* oxygen monovacancy in the near-interface region of HfO2/SiO2 on (001) Si0.75Ge0.25 under Si-matched in-plane strain, 1.3 Å inside the amorphous SiO2 layer, measured from interface 1 with the upper (001) face of Si0.75Ge0.25: HISS (remark: one site in one model; one charge is only metastable; the same calculation in HSE06 missed its lab check) ε(+2/0) − E_VBM, Si0.75Ge0.25 -0.37 eV, ε(+1/0) − E_VBM, Si0.75Ge0.25 -0.97 eV
* Si vacancy near the SiO2/Si0.75Ge0.25(110) interface (Si0.75Ge0.25 strained to Si), in the Si0.75Ge0.25, 2.9 Å away from interface 1: DFT (r2SCAN) (remark: one site in one model; one charge is only metastable; includes a wider rearrangement of the stack; its rebonding leaves an atom further out short of a bond; the same calculation in HSE06 missed its lab check) ε(+1/0) − E_VBM, Si0.75Ge0.25 -0.35 eV